Ga$_{5}$Hf$_{2}$Mo (I4/mmm), neutral gallium vacancy defect (Vac$_{Ga}$) (next to 6 Ga, 4 Hf and 2 Mo), 32 atoms per supercell, pure elements as reference by DFT (PBEsol) => formation energy E$_{f}$ 1.74 eV
HgS$_{2}$Zr (R$\bar{3}$m), neutral mercury vacancy defect (Vac$_{Hg}$), 28 atoms per supercell, pure elements as reference by DFT (PBEsol) => formation energy E$_{f}$ 0.00 eV
Ge$_{4}$PtSr$_{2}$Zn$_{3}$ (P$\bar{4}$m2), neutral germanium-on-zinc antisite defect (Ge$_{Zn}$) (5-fold site), 30 atoms per supercell, pure elements as reference by DFT-LDA (remark: doubtful: it includes the strain energy of another functional's geometry) => formation energy E$_{f}$ 0.14 eV
CaLaPt$_{4}$Sn$_{2}$ (P$\bar{6}$m2), neutral lanthanum vacancy defect (Vac$_{La}$), 32 atoms per supercell, pure elements as reference by r2SCAN+SOC (remark: doubtful: it includes the strain energy of another functional's geometry) => formation energy E$_{f}$ 4.48 eV
CoRhRu (I4mm), neutral cobalt-on-rhodium antisite defect (Co$_{Rh}$), 27 atoms per supercell, pure elements as reference by r2SCAN+rVV10 (remark: doubtful: it includes the strain energy of another functional's geometry) => formation energy E$_{f}$ 0.46 eV
FrLiPo (P4/nmm), neutral copper at an interstitial site (Cu$_{i}$), 24 atoms per supercell, pure elements as reference by MS-PBEl (remark: doubtful: it includes the strain energy of another functional's geometry) => formation energy E$_{f}$ 3.24 eV
NiPtSi$_{8}$Ti$_{6}$ (Pm), neutral titanium vacancy defect (Vac$_{Ti}$) (site 6 of 6), 32 atoms per supercell, pure elements as reference by HSE06 hybrid DFT (remark: doubtful: it includes the strain energy of another functional's geometry) => formation energy E$_{f}$ 2.11 eV
InNZr$_{3}$ (Cmcm), neutral indium vacancy defect (Vac$_{In}$), 30 atoms per supercell, pure elements as reference by HSE06 hybrid DFT (remark: doubtful: it includes the strain energy of another functional's geometry) => formation energy E$_{f}$ 3.05 eV
Ag$_{3}$Sc$_{4}$Zr (P4/mmm), neutral silver vacancy defect (Vac$_{Ag}$) (14-fold site), 32 atoms per supercell, pure elements as reference by HSE06 hybrid DFT (remark: doubtful: it includes the strain energy of another functional's geometry) => formation energy E$_{f}$ 1.50 eV
Ge$_{2}$HfO$_{8}$Ti (Imm2), neutral hydrogen at an interstitial site (H$_{i}$), 24 atoms per supercell, pure elements as reference by r2SCAN meta-GGA (remark: doubtful) => formation energy E$_{f}$ 0.51 eV
Bi5Sb7 (Cm), neutral Sb-on-Bi antisite (site 1 of 3), 36-atom cell, Bi-rich by SevenNet-0+D3(BJ) (machine-learned potential) => formation energy E$_{f}$ 0.00 eV
As$_{4}$Ca$_{2}$MnPd$_{3}$ (P$\bar{4}$m2), neutral manganese-on-palladium antisite defect (Mn$_{Pd}$) (4-fold site), 30 atoms per supercell, pure elements as reference by SevenNet-0 (machine-learned potential) => formation energy E$_{f}$ 0.67 eV